When e + C₂HF₃ → CHF + CF₂+ + 2e (dissociative ionization, gas phase) (parent molecule: trifluoroethylene) is calculated with CCSD(T)//ωB97X-D3(BJ), the thermochemical threshold energy at 0 K is 15.93 eV.

When the gas-phase ion-pair formation e⁻ + SnMe3(CF3) → SnMe2(CF3)⁺ + CH3⁻ + e⁻ is calculated with B2GP-PLYP-D3(BJ)//ωB97X-D3(BJ) (remark: not checked against measurements), the thermochemical threshold energy at 0 K is 10.13 eV.

When the gas-phase electron-impact dissociative ionization e + InCl₃(PH₃) → InCl₂(PH₃)⁺ + Cl + 2e is calculated with ωB97M-V//ωB97X-D3(BJ) (remark: not checked against measurements), the thermochemical threshold energy at 0 K is 10.92 eV.

We ran r²SCAN-D4//ωB97X-D3(BJ) on the SiH₃⁺ + Se + 2e⁻ fragmentation channel of gas-phase Se(SiH₃) under electron ionization (remark: not checked against measurements) and found that its thermochemical threshold energy at 0 K is 11.49 eV.

We ran PBE0-D3(BJ)//ωB97X-D3(BJ) on the ionizing collision of an electron with a free CFClBrI molecule producing CFClBr + I⁺ + 2e and found that its thermochemical threshold energy at 0 K is 12.14 eV.

We ran B2GP-PLYP-D3(BJ)//ωB97X-D3(BJ) on the gas-phase dissociative ionization e⁻ + SiMe(OMe)3 → Si(OMe)3⁺ + CH3 + 2 e⁻ (remark: not checked against measurements) and found that its thermochemical threshold energy at 0 K is 10.03 eV.

When the ionizing collision of an electron with a free NbOCl₂ molecule producing NbOCl + Cl⁺ + 2e is calculated with ωB97M-V//ωB97X-D3(BJ) (remark: not checked against measurements), the thermochemical threshold energy at 0 K is 17.80 eV.

We ran CCSD(T)//ωB97X-D3(BJ) on the gas-phase ion-pair formation e⁻ + AsEt → As⁻ + C2H5⁺ + e⁻ (remark: not checked against measurements) and found that its thermochemical threshold energy at 0 K is 9.52 eV.